DFT results

When CaZn3Al (I4mm) is calculated with GGA-PBEsol, the lowest Γ-point phonon frequency excluding acoustic modes (imaginary reported as negative) is 63.07 cm-1.
We ran HSE12s on Nb6PtAl (Pm-3) and found that its lowest Γ-point phonon frequency excluding acoustic modes (imaginary reported as negative) is 39.82 cm-1.